DFT results

crystal & space group & theory & X-ray linear dichroism (XLD) at the chlorine K edge [Mb] & redshift of the first chlorine K-edge peak from the conduction band onset by the Bethe-Salpeter equation [eV] \\
\hline
AgCs$_{2}$SbCl$_{6}$ double perovskite & Fm-3m, cubic & BSE on r²SCAN & 0.00 & 0.8 \\
orthorhombic K$_{3}$BrCl$_{2}$ & Immm, orthorhombic & BSE on r²SCAN & 0.02 & 0.3 \\
monoclinic AuK$_{5}$Cl$_{4}$ & C2/m, monoclinic & BSE on r²SCAN & 0.10 & -0.7 \\
monoclinic CH$_{2}$ClF & P2$_{1}$, monoclinic & BSE on r²SCAN & 0.83 & 5.8 \\
tetragonal PbBa$_{3}$Cl$_{4}$F$_{4}$ & P4mm, tetragonal & BSE on r²SCAN & 0.16 & 1.3 \\
orthorhombic GeH$_{3}$Cl & Cmc2$_{1}$, orthorhombic & BSE on r²SCAN & 0.35 & 3.1 \\
rhombohedral CuCa$_{2}$O$_{2}$Cl & R-3m, rhombohedral & BSE on r²SCAN & 0.20 & -1.3 \\
monoclinic Nd$_{5}$O$_{10}$Te$_{2}$Cl$_{3}$ & C2/m, monoclinic & BSE on r²SCAN & 0.19 & -1.8 \\